Calculated properties

Calculations on AlInN2 (Pmc21) with r2SCAN yield a dh of 0.1 pC/N, a minimum principal strain per unit electric field along the polar axis of -3.0 pC/N, a largest shear component of the piezoelectric tensor dij of 7.5 pC/N and a maximum thickness-shear mode (TSM) coupling k² of 5.6 %.

With r2SCAN+rVV10, we obtain for Lu2HBr2 (R-3m) an atomic volume of 22 A^3/atom.

With r2SCAN, we obtain for Cr2FeSe4 (C2/m) an electron band mass of 10.90 m_0.

Calculations on Li3GaF6 (Cm) with r2SCAN yield a ΔEf of -3.1 eV per atom.

With r2SCAN+rVV10, we obtain for BaSr3N2Cl2 (R3m) a density of 4.37 g/cm^3, a decomposition energy (negative if stable) of 5 meV/atom and an atomisation energy per atom of 4.26 eV per atom.

With r2SCAN+D4, we obtain for Cd3Sb2S4Br4 (C2/m) a ΔEf of -0.7 eV per atom.

Calculations on hexagonal HfB2 with r2SCAN+rVV10 yield a net magnetization of 0.0 μB per atom.

With a learned potential, at 300 K with vibrations, on a structure that the potential relaxed and DFT didn't, we obtain for ScCu2 (Imma) a vibrationally corrected equilibrium volume at 300 K (machine learning interatomic potential) of 15.66 A^3/atom.

With r2SCAN+rVV10, we obtain for Hg2NI (Fd-3m) an atomic volume of 26 A^3/atom.

With r2SCAN, we obtain for In3AuYb3Ge2 (P-62m) a net magnetization of 0.0 μB per atom.

With r2SCAN+rVV10, we obtain for KHBr2 (I4/mcm) a decomposition energy (negative if stable) of -25 meV/atom.

With r2SCAN+rVV10, we obtain for TaPa2NaO8 (I-42m) a ΔEf of -3.4 eV per atom.

With a calculation of the electrons' pair interaction (RPA screening on LDA's bands, with Morel-Anderson retardation), we obtain for Ru2CaP2 (I4/mmm) a renormalized Coulomb parameter μ* at a phonon frequency of 25 meV of 0.07.

Calculations on LiNa2PS4 (I-42m) with r2SCAN+rVV10 yield a minimum optical phonon frequency at q = 0 of 77 1/cm, a wavenumber of the highest vibrational mode at the Brillouin zone center with TO–LO splitting of 567 1/cm and an average frequency of the IR-active modes of 101 1/cm.

Calculations on NdVO4 (P21/c) with r2SCAN yield a bulk modulus of 113 GPa.

Calculations on Ir3HfB (Pm-3m) with r2SCAN yield a calculated VBM–CBM gap of 0.0 eV.